DFT results

Formula	System	Functional	Strain energy E_s [meV atom⁻¹]	Mean in-plane stress σ_∥ (positive = tensile) [GPa]
zinc-blende gallium antimonide	biaxial ε_∥ = +1%, (001) plane	PBE+SOC	1.246	0.726